DFT results

GaAl3N3As in P3m1, (11-20) surface, 4.9 Å film / HSE03+SOC / calculated smallest direct gap: 1.682 eV
F11Hf2NaV in #12, O_F center (site 1 of 5), 1/22 substitution / r²SCAN+D3(BJ) (remark: doubtful: it includes the strain energy of another functional's geometry) / substitution energy: 0.75 eV
Al5Co4Cu (110) in #123, thickness t = 8.0 Å / r2SCAN / work function: 4.87 eV
Pb2CdSe3 in P-3m1 / mBEEF / electron effective mass: 0.23 m_e
AgF6Re in #148, Ag_i^0 center, supercell size: 32 atoms, reference: pure elements / r2SCAN (remark: doubtful: it includes the strain energy of another functional's geometry) / formation energy: 0.12 eV
La5B2N4O2 in P-1, neutral La vacancy (6-fold site), 26-atom cell / HSE06 / density of states within about 0.4 eV of the Fermi level: 0.119 states/eV per atom
Co2MnTi in #123 / r2SCAN (remark: doubtful) / volume: 12.5 Å³/atom
Ag2AsSe3 in Imm2 / r²SCAN+SOC (remark: doubtful: it includes the strain energy of another functional's geometry) / formation energy: -0.11 eV/atom
NbTaW2 in #216, Zr_Ta center, 25% Zr-doped / r²SCAN+SOC / density of states within about 0.4 eV of the Fermi level: 0.801 states/eV per atom
IrRu2Si3 in #123 / LDA / density of states within about 0.2 eV of the Fermi level: 0.514 states/eV per atom
CdSe3Zn2 (11-20) in #156, thickness t = 8.2 Å / PBE0@PBE / calculated smallest direct gap: 3.278 eV
α-cristobalite germanium oxide (100), thickness t = 7.5 Å / TM (remark: doubtful: it includes the strain energy of another functional's geometry) / surface energy: 0.27 J/m2
Sc4Ru3Ga in R-3m, (10-10) surface, 6.5 Å film / PBEsol / work function: 3.58 eV
C4MoSi2W in #156 / r2SCAN / lattice constant a: 3.097 Å / lattice constant c: 11.06 Å / density: 6.941 g/cm³ / mean distance to the nearest neighbour: 1.921 Å / shortest distance between two atoms: 1.881 Å
SSe3Zr6 in #38 / HSE06 / volume: 21.5 Å³/atom
Ta2Si (ditantalum silicide) in #62 / PBEsol+SOC / density of states within about 0.4 eV of the Fermi level: 0.346 states/eV per atom
Pt2Si3Ta, (010) film, about 9 Å thick, orientation given in the ordered crystal's axes, with vanadium in place of the outermost tantalum / HSE06 / density of states within about 0.2 eV of the Fermi level: 0.244 states/eV per atom
AgNiZn4, (100) film, approximately 13 Å in thickness, {001}-oriented in the parent tetragonal frame, copper in place of the outermost zinc / PBEsol / density of states within about 0.2 eV of the Fermi level: 0.373 states/eV per atom
Ir4P4ScTa2Y in #6 / PET-OMAD-S (machine-learned potential) / bulk modulus: 162 GPa
Ag2LaPd5 (100) in #139, thickness t = 4.2 Å / r2SCAN / calculated band gap: 0.00 eV
Y4S3O4 in Amm2 / WC (remark: doubtful: it includes the strain energy of another functional's geometry) / formation energy: -3.16 eV/atom
AuCu2Sn4 in R-3m / PBEsol / volume: 20.9 Å³/atom
AsLiRb2 (010) in #63, thickness t = 8.2 Å / r2SCAN (remark: doubtful: it includes the strain energy of another functional's geometry) / surface energy: 0.41 J/m2
AgBa4Mg3 (110) in #123, thickness t = 8.9 Å / HISS / density of states within about 0.2 eV of the Fermi level: 0.963 states/eV per atom